Compound; Symmetry; Case; Functional; Lattice strain Δd/d_0 of the (0001) planes [%]
CoLa; P63/mmc, No. 194; +1% (0001) biaxial strain; DFT (PBEsol); -0.657
Sn2AuNi3; P63/mmc, No. 194; -0.75% (0001) biaxial strain; r2SCAN meta-GGA; 0.514
TlSnSbBr6; P312; -2.4% biaxial strain in the (0001) plane; HSE06 hybrid DFT; 3.968
InRu4Nb3; R-3m, No. 166; +1.5% (0001) biaxial strain; r2SCAN meta-GGA; -1.323